r2SCAN run on (110) tetragonal Fr4HfTe4 surface (I-42m, no. 121), 10.9 Å film finished: ionization potential (IP) = 4.04 eV
r2SCAN run on rhombohedral InNiF6 (R-3, no. 148), substitutional Cd on the In site, 1 in 4 (remark: doubtful: the cells may be in different spin or electronic states, so their differences needn't come from the stated change) finished: lattice parameter a = 4.997 angstrom, c = 13.76 angstrom, relative change in mean atomic volume = -2.946 %